Simulation summary

YScGa (P4/nmm), (100) surface, 6.4 Å film / HSEsol / calculated band-gap energy 0.00 eV
RbMnVCl6 (P312), (11-20) surface, 9.5 Å film / HSE06 (remark: doubtful: the cells may differ in a second way, such as a distortion that only some of them made, so their differences needn't come from the stated change) / calculated band-gap energy 2.33 eV
SrAuP (P$\bar{6}$m2, no. 187) / HSE06 / calculated band-gap energy 0.00 eV
IrPt$_{2}$S$_{6}$ (C2/m, no. 12), sheet, 2 ML / MS1 / calculated band-gap energy 0.00 eV
Ru$_{2}$Ir$_{2}$CuAl$_{3}$ (R$\bar{3}$m, no. 166) / r2SCAN / calculated band-gap energy 0.00 eV
Nb$_{2}$WMo$_{8}$ (001) (C2/m, no. 12), d$_{slab}$ = 6.8 Å / r2SCAN / calculated band-gap energy 0.00 eV
ZrTa$_{3}$Ga$_{2}$ (Fmm2, no. 42) / AM05 / calculated band-gap energy 0.00 eV
V$_{2}$WMo$_{2}$ (10$\bar{1}$1) (R$\bar{3}$m, no. 166), d$_{slab}$ = 10.8 Å / HSE06 / calculated band-gap energy 0.00 eV
ordered MnAlSi$_{0.25}$Ge$_{0.75}$ (I4mm, no. 107) / PBEsol / calculated band-gap energy 0.00 eV
FePd$_{5}$ (Cmmm, no. 65) / HSE06 / calculated band-gap energy 0.00 eV
Cu3AuAg6 (C2) / PBEsol / calculated band-gap energy 0.00 eV
YPtPdIn, (110) film, about 12 Å thick, with Cd for the outermost In / HSE06 / calculated band-gap energy 0.00 eV
Hf$_{4}$C$_{3}$N (110) (P4/mmm, no. 123), d$_{slab}$ = 6.9 Å / HSE06 / calculated band-gap energy 0.00 eV
SrPtZn (P$\bar{6}$m2, no. 187) / HSE06 / calculated band-gap energy 0.00 eV
Ag3Te (I4/mmm), (100) surface, 6.4 Å film / HSE06 / calculated band-gap energy 0.00 eV
ordered W$_{0.2}$Mo$_{0.8}$SSe (Cm, no. 8) / r2SCAN+D3(BJ) / calculated band-gap energy 1.02 eV
ScAsTe (Pnma, no. 62) / HSE06 / calculated band-gap energy 0.51 eV
Mg7In2Ga2 (C2/m), (100) surface, 3.4 Å film / rMS-RPBEl / calculated band-gap energy 0.00 eV
Sr$_{3}$Al$_{2}$Ge$_{4}$ (C2/m, no. 12) / PBEsol / calculated band-gap energy 0.00 eV
SrAu$_{3}$ (11$\bar{2}$0) (R$\bar{3}$m, no. 166), d$_{slab}$ = 11.7 Å / HSE06 / calculated band-gap energy 0.00 eV
Ag$_{2}$SiTe$_{3}$ (010) (Cmc2$_{1}$, no. 36), d$_{slab}$ = 7.6 Å / PBEsol / calculated band-gap energy 0.84 eV
Sr$_{4}$Te$_{3}$ (C2/m, no. 12) / HSE06 / calculated band-gap energy 0.00 eV
Fe4Pd4Ni (I4/mmm) / HISS / calculated band-gap energy 0.00 eV
LuH$_{2}$Br (R$\bar{3}$m, no. 166) / rVV10 / calculated band-gap energy 1.65 eV